crystal  space group  functional  result
ZrAg9  C2/m  DFT-r2SCAN  400–700 nm absorption cross section per volume of a sphere in water in the small-particle limit 16 μm²/μm³; 700–1350 nm absorption cross section per volume of a sphere in water in the small-particle limit 4.4 μm²/μm³
RhPt3Bi4 intermetallic  P2/m, no. 10  DFT-r2SCAN  Bader volume averaged over Rh sites 19.3 Å³; Bader volume averaged over Pt sites 22.4 Å³; Bader volume averaged over Bi sites 23.4 Å³